DFT results

| compound | system | method | remark | quadrupole coupling C_Q of ¹⁷O [MHz] |
|---|---|---|---|---|
| amorphous In-Ga-Zn-O (In:Ga:Zn = 1:2:1) | O atom (bonded to 1 In, 1 Ga and 1 Zn; 3.64 Å from the defect) at interstitial H (charge -1; as a hydroxyl; nearest metals Ga at 2.4 Å, In at 2.5 Å, Ga at 2.8 Å, Ga at 2.9 Å and In at 3.0 Å) | LAK on r2SCAN geometries | such values missed their lab check; a learned potential made the glass; it may ionize in a larger cell; metals trap two of the electrons, and in HSE06 such forms are almost never as stable as charge +1; includes a lasting rearrangement of the glass; the sign means little, as η is near 1 | 4.81 |